Calculated properties

MgSiO3 in R3c, under an applied pressure of 6 GPa by r²SCAN -> unit-cell edge length a 4.793 Å, c-axis lattice parameter 12.31 Å, crystallographic density D_x 4.085 g/cm³, ⟨d_NN⟩ 1.793 Å, shortest bond length from Si to its first coordination sphere 1.747 Å, largest Si–ligand distance in the first coordination shell 1.840 Å [experiment: MgSiO3 (enstatite (orthorhombic pyroxene), Pbca) at ambient pressure: density = 3.198 g/cm³ (single crystal, 298 K)]
Ba-La-Ag compound BaLa2Ag in P4mm by r²SCAN -> unit-cell edge length a 3.920 Å, c-axis lattice parameter 9.599 Å, crystallographic density D_x 5.889 g/cm³, ⟨d_NN⟩ 3.422 Å
SrZnTeO5 in C2/c by HSE06 -> unit-cell edge length a 6.872 Å, lattice parameter b 9.398 Å, c-axis lattice parameter 7.451 Å, crystallographic density D_x 5.469 g/cm³, ⟨d_NN⟩ 1.990 Å, angle between the a and c axes of the conventional cell 114.5 °
Cu2SiSe3 in Imm2, at 0.5 GPa by r²SCAN -> unit-cell edge length a 3.879 Å, lattice parameter b 11.52 Å, c-axis lattice parameter 5.523 Å, crystallographic density D_x 5.275 g/cm³, ⟨d_NN⟩ 2.322 Å, shortest bond length from Si to its first coordination sphere 2.256 Å [experiment: Cu2SiSe3 (β, monoclinic, Cc) at ambient pressure: density = 5.237 g/cm³ (X-ray density)]
copper tin sulfide (Cu2SnS3) in Imm2 by r²SCAN -> unit-cell edge length a 3.877 Å, lattice parameter b 11.49 Å, c-axis lattice parameter 5.382 Å, crystallographic density D_x 4.737 g/cm³, ⟨d_NN⟩ 2.318 Å, shortest bond length from Cu to its first coordination sphere 2.291 Å [experiment: Cu2SnS3 (ZnS type, F-43m): density = 4.74 g/cm³ (X-ray)]
Li2YO6I in R-3, under an applied pressure of 16 GPa by r²SCAN -> unit-cell edge length a 4.939 Å, c-axis lattice parameter 14.68 Å, crystallographic density D_x 5.231 g/cm³, ⟨d_NN⟩ 1.882 Å, shortest bond length from Li to its first coordination sphere 1.848 Å, largest Li–ligand distance in the first coordination shell 1.848 Å
Nb2GaC MAX phase in P6_3/mmc, ε_biax = +1.2% in the (11-20) plane by r²SCAN -> unit-cell edge length a 3.159 Å, c-axis lattice parameter 13.71 Å, crystallographic density D_x 7.574 g/cm³, ⟨d_NN⟩ 2.352 Å, shortest bond length from Nb to its first coordination sphere 2.186 Å, largest Nb–ligand distance in the first coordination shell 2.205 Å [experiment: unstrained Nb2GaC (H phase (Cr2AlC type), P63/mmc): a = 3.13 Å; unstrained Nb2GaC (P63/mmc): density = 7.73 g/cm³]
Cu2GeS2Se in Imm2, +0.5% biaxial strain in the (001) plane by r²SCAN -> unit-cell edge length a 3.849 Å, lattice parameter b 11.32 Å, c-axis lattice parameter 5.346 Å, crystallographic density D_x 4.888 g/cm³, ⟨d_NN⟩ 2.283 Å, shortest bond length from Ge to its first coordination sphere 2.228 Å
SrRuO3 in I4/mcm by r²SCAN -> unit-cell edge length a 5.515 Å, c-axis lattice parameter 7.975 Å, crystallographic density D_x 6.480 g/cm³, ⟨d_NN⟩ 2.099 Å, shortest bond length from O to its first coordination sphere 1.981 Å, largest O–ligand distance in the first coordination shell 1.994 Å [experiment: SrRuO3 (orthorhombic perovskite, Pnma): density = 6518 kg/m³, or 6.518 g/cm³]
BiSeBr in P6_3mc, ε_biax = +2.25% in the (0001) plane by HSE06+D3 -> unit-cell edge length a 4.227 Å, c-axis lattice parameter 12.85 Å, crystallographic density D_x 6.143 g/cm³, ⟨d_NN⟩ 2.922 Å, shortest bond length from Bi to its first coordination sphere 2.850 Å, largest Bi–ligand distance in the first coordination shell 3.067 Å [experiment: unstrained BiSeBr (Pnma): density = 6.94 g/cm³ (298 K, X-ray)]
gadolinium gallium oxide (Gd3GaO) in Pm-3m by PBEsol (remark: not the ground state) -> unit-cell edge length a 4.699 Å, crystallographic density D_x 8.924 g/cm³, ⟨d_NN⟩ 2.544 Å, shortest bond length from Gd to its first coordination sphere 2.349 Å, largest Gd–ligand distance in the first coordination shell 2.349 Å
RbClF2 in C2/m by PBEsol (remark: doubtful) -> unit-cell edge length a 8.024 Å, c-axis lattice parameter 5.574 Å